DFT results

crystal	space group	case	theory	remark	result
tantalum diboride	P6/mmm, no. 191	V_B–H complex, H adjacent to 3 Ta and 4 B	PBEsol on rescaled r2SCAN geometries	not checked against measurements; the real crystal is probably full of vacancies, unlike this ideal one	binding energy Eb between the vacancy and the H interstitial (zero-point vibrations omitted, positive if binding is favourable) 1.59 eV; vacancy trap binding energy for the hydrogen interstitial (attraction positive, r2SCAN ZPVE included) 1.60 eV
B-substituted diamond (Fd-3m, B/(B+C) = 1.56%, B content 2.8×10²¹ cm⁻³)	-	periodically repeated neutral dopants, lattice constants fixed at the undoped r2SCAN values	r²SCAN	not checked against measurements	calculated change in Eg due only to the lattice strain from the dopants -0.011 eV
gas-phase reaction Te(NH2)⁻ → Te⁻ + NH2	-	-	ωB97M-V//ωB97X-D3(BJ)	not checked against measurements	ΔE_diss(0 K) 1.87 eV
reaction TiF3Cl⁺(g) → TiF3(g) + Cl⁺(g)	-	-	ωB97M-V//ωB97X-D3(BJ)	not checked against measurements	ΔE_diss(0 K) 4.83 eV
amorphous In-Ga-Zn-O (In:Ga:Zn = 2:3:1)	-	O atom (bonded to 2 In, 1 Ga and 1 Zn; 3.99 Å from the defect) at interstitial H (charge -1; as H on metal; nearest metals Ga at 1.8 Å, In at 2.0 Å, Ga at 2.8 Å, Ga at 3.0 Å and Ga at 3.2 Å)	r²SCAN	not checked against measurements; a learned potential made the glass; usually not the lowest form at this charge; without the cell's charged background, about 0.2 eV higher per unit of positive charge; with the core hole its sign may differ	initial-state ΔBE(O 1s) vs. the O mean in the defect-free film -0.18 eV; O 1s binding energy shift without final-state effects, relative to the same atom in the absence of the defect -0.32 eV
TiO2 (anatase, 12 f.u.) with 1 of the Ti sites occupied by Ca and 1 of the O sites vacant	-	most stable of the configurations considered, cell and ions relaxed without stress, Cm (No. 8), a ≤ b along the ideal anatase axes	GGA-PBEsol	the same calculation in PBEsol on the r2SCAN+rVV10 structure missed its lab check	high-frequency dielectric constant along a 5.90; electronic dielectric constant ε∞ along b 6.18; optical dielectric constant along the c axis 5.78
amorphous In-Ga-Zn-O (In:Ga:Zn = 10:1:1)	-	O atom (neighbours In at 2.06 Å (which has 4 O), In at 2.20 Å (6 O), In at 2.20 Å (6 O), In at 2.42 Å (5 O); 2.83 Å from the defect) at an O vacancy (charge 0; the missing O was bonded to 2 In and 1 Ga; nearest metals Ga at 1.8 Å, In at 2.1 Å, In at 2.6 Å, In at 3.1 Å and In at 3.2 Å), spectrum broadened by 1 eV, photon energies calibrated using the experimental ZnO peak	r2SCAN with half a core hole	not checked against measurements; a learned potential made the glass; it may ionize in a larger cell	O K-edge absorption cross section at the 1st of 3 peaks 1.44 Mb; X-ray absorption cross-section σ at the 2nd of 3 O K-edge peaks 0.72 Mb; O K-edge NEXAFS cross section at the 3rd of 3 maxima 0.64 Mb
O at the asymmetric 35.4° grain boundary (1 -4 1)/(-11 -4 5) (Σ27) in L12 Al3Sc	-	lowest arrangement found, 1.88 solute atoms per nm²	r2SCAN + Landauer transport	this method missed its lab check on pure metals' clean boundaries	impurity-induced excess boundary resistance (resistance × area) 0.33 fΩ m²; Sharvin-corrected specific resistance 2.10 fΩ m²; electron reflection coefficient R (mean), (1 -4 1) side incidence 55.0 %; electron reflection coefficient R (mean), (-11 -4 5) side incidence 54.0 %; areal Landauer conductance 0.2598 ×10¹⁵ S/m²
MoO2(CH3)I adsorbed on Mo(321)	-	-	rev-vdW-DF2	some starts fell apart, so it may be short-lived	r_max(C–H), adsorbate-internal bonds 1.14 Å; d_Mo–I of the adsorbed species 3.11 Å; r_max(Mo–O), adsorbate-internal bonds 2.12 Å
gas-phase dissociative ionization e⁻ + GaH2(NHtBu) → GaH2⁺ + NHtBu + 2 e⁻	-	-	r2SCAN-D4//ωB97X-D3(BJ)	not checked against measurements	thermodynamic energy threshold E_thr at 0 K 10.68 eV
an O vacancy in amorphous InGaZnO4 (cooled at 3 K/ps)	-	mean over samples, Fermi level at the conduction band minimum, against ½O2	HSE	a learned potential made the glass; not checked against measurements	sum of the lowest formation energy and the long-range migration barrier, charge +2 3.79 eV
methylated amorphous SiO2 with 2.8 Si-CH3/nm² and 1.4 OH/nm² (model of SiOCH)	-	RuO4 adsorbed on a full inhibitor layer of butyltrihydroxysilane (bound by Si(nBu)(OH)3 → SiC4H11O3* + H*; 2.8 per nm²), less one molecule per cell,, lateral cell area: 1.45 nm²	transition-state theory on r2SCAN+rVV10	not checked against measurements; one patch of a glass that a learned potential made; the slab may have a lower form; with estimated vibrations	Arrhenius parameter Ea of molecular desorption at 250 °C 0.72 eV; log10 A (s⁻¹), molecular desorption, 250 °C 15.4; log10 of the molecular desorption rate constant in s⁻¹ at 150 °C 6.8; log10 of the molecular desorption rate constant in s⁻¹ at 250 °C 8.5; log10 of the molecular desorption rate constant in s⁻¹ at 350 °C 9.6
dissociative electron capture by gaseous CH2CN to form the CN⁻ anion and neutral CH2	-	parent molecule: cyanomethyl radical	ωB97M-V//ωB97X-D3(BJ)	not checked against measurements	thermodynamic energy threshold E_thr at 0 K 1.99 eV
an isolated pair of neutral Cr and Mn atoms	-	lowest electronic state found, relative to the separate atoms	scalar-relativistic PBE0	not checked against measurements	energy relative to the separated atoms at R = 0.5 Å 1061.2 eV; energy relative to the separated atoms at R = 0.6 Å 529.7 eV; energy relative to the separated atoms at R = 0.7 Å 278.0 eV; energy relative to the separated atoms at R = 0.8 Å 153.8 eV; energy relative to the separated atoms at R = 0.9 Å 88.12 eV; energy relative to the separated atoms at R = 1 Å 50.75 eV
fluorine-passivated α-Al2O3(0001) with 15.3 fluorine atoms per nm²	-	ligand transfer F* + HCl → Cl* + HF, which hands Cl to a top Al atom (originally bonded to 3 O and 3 F), lateral cell area of 1.37 nm²	r2SCAN+rVV10	not checked against measurements	ΔE_ads before reaction (negative if bound) -0.14 eV; ΔEr from isolated reactants to desorbed products 1.15 eV; reaction energy to the adsorbed products, referenced to the separated reactants, excluding desorption 1.00 eV; ΔE_des of the gaseous product 0.15 eV
substrate-free ZrO2 film 6 cation layers thick, cut parallel to the (100) plane of the cubic Fm-3m crystal	-	uncovered surfaces, symmetry kept fixed	one-shot HSE06 on r2SCAN+rVV10 orbitals and geometries	this method missed its lab check; keeps its phase only while its symmetry is held; the k-mesh can miss a band edge	ionization energy from the bulk VBM averaged over both surfaces 8.58 eV